Al2O3 [R3m], (11-20) surface, 10.6 Å film; GGA-PBE; surface formation energy 1.38 J/m2 [lab value: Al2O3 (phase not stated): mean surface energy 0.905 J/m² (polycrystal)]